{"compound": "cubic Ni-Cd compound NiCd3", "space_group": "No. 221", "method": "DFT (PBEsol)", "DOS within ~0.2 eV of EF [states/eV per atom]": 0.422, "mean carrier speed at the Fermi energy [10⁵ m/s]": 8.438}
{"compound": "tetragonal strontium manganese nickel arsenide (SrMnNiAs2)", "space_group": "No. 119", "system": "(100) surface, 4.0 Å slab", "method": "DFT-LDA", "DOS within ~0.2 eV of EF [states/eV per atom]": 0.227, "spin polarization around the Fermi energy [%]": 81.24, "maximum spin magnetic moment on a single atom [μB]": 3.256}
{"compound": "tetragonal Cs2IrFCl5", "space_group": "No. 107", "system": "(100) surface, 3.6 Å slab", "method": "DFT (r2SCAN)", "net magnetization [μB/atom]": 0.1}
{"compound": "orthorhombic BaSiO3", "system": "Cr substitutional on Si, 1 of 8 replaced", "method": "hybrid DFT (HSE06)", "energy of substitution [eV]": 3.4}